Simulation summary

Ir3Ni4 (I4/mmm) was studied in r²SCAN, where its G equals 135 GPa, its Young's modulus E equals 345 GPa, its Poisson's ratio equals 0.28, its volumetric mass density equals 15.6 g/cm³, its bulk modulus of elasticity equals 254 GPa and its universal anisotropy factor AU equals 0.64.
PbSr3F8 (I4/mmm) was studied in r²SCAN shifted to the HSE06 gap, where its direct absorption edge (α = 1 μm⁻¹) equals 7.11 eV, its theoretical absorption threshold measured from the band-gap energy equals 0.33 eV, its direct absorption edge (α = 10 μm⁻¹) equals 7.12 eV, its optical absorption coefficient for vertical transitions at a wavelength of 589 nm equals 0.00 per μm and its theoretical maximum power conversion efficiency of a 0.5 μm thick solar cell from direct absorption equals 0.0 %.
Al4Zn2Sc3 (C2/m) was studied in r²SCAN, where its G equals 72.6 GPa, its Young's modulus E equals 171 GPa, its Poisson's ratio equals 0.18, its volumetric mass density equals 3.86 g/cm³, its bulk modulus of elasticity equals 86.7 GPa and its universal anisotropy factor AU equals 0.20.
TaTi2P (Cmcm) was studied in r²SCAN, where its volume equals 15.4 Å³ per atom.
Within r²SCAN, Mo6Ti (R-3m) is found to have a N_3d(EF) of Ti in states/(eV·Ti atom) of 0.47 and a N_4d(EF) of Mo in states/(eV·Mo atom) of 0.36.
Within r²SCAN, LiPaSe2 (R-3m) is found to have a volume of 23.1 Å³ per atom.
TlTaWO6 (Ima2) was studied in r²SCAN, where its electron effective mass along a equals 1.7 m₀, its electron effective mass along c equals 2.2 m₀ and its electron effective mass along the b axis equals 3.2 m₀.
Within r²SCAN, PuYK2O6 (Fm-3m) is found to have a valence-band separation Ev1 − Ev2 within the VBM spin channel of 0.00 eV.